Simulation summary

* SrCaAg<sub>2</sub> in No. 51: DFT-r2SCAN (remark: metallic, and in good metals electrons carry most of the heat) B/G 2.29, longitudinal wave velocity 3.30 km/s, shear-wave speed c<sub>s</sub> 1.73 km/s, average sound velocity 1.94 km/s, characteristic Debye temperature Θ 187 K, minimum lattice contribution to the thermal conductivity 0.40 W/mK